First-principles data

Co at the symmetric tilt GB in hcp Ru with boundary plane (10-11) and tilt axis [1-210], 1.52 solute atoms/nm²
functional: r2SCAN
remark: this method missed its lab check
min. E_seg, E(most stable segregation site) − E(most stable site in bulk Ru): -0.43 eV